DFT results

Compound, System, Functional, Remark, Result
"interfacial Sn in the Cu(111)/N-TaN(0001) coincidence interface (N-terminated TaN, WC structure type)", "area per solute 0.66 nm², supercell with 4:3 surface cells, rotation angle 30°, in-plane strains in TaN of -0.6% and -0.6%", PBEsol, "the same calculation in r2SCAN missed its lab check; an idealized interface, with no sites tried inside the TaN; the fracture surfaces are metastable", "change in Griffith work of interfacial separation per solute atom (Rice-Wang, negative if embrittling), solute on the copper fracture surface -1.47 eV"
interstitial B at the coincidence interface of C54 TiSi2(001) with Si-terminated 3C-SiC(111), "0.59 nm² per solute atom, 3:7 coincidence of surface unit cells, 10.7° in-plane rotation, strain in SiC of 1.6% and 1%, a-axis shortest and c-axis longest", r2SCAN, "this method missed its lab check; an idealized interface, with no sites tried inside the SiC; a lower, rearranged form isn't counted", "free-surface minus interface segregation energy per solute atom (Rice-Wang, negative = embrittling), with the solute on the TiSi₂ fracture surface -0.31 eV; change in work of separation per unit area, solute on the TiSi₂ fracture surface -0.08 J/m^2"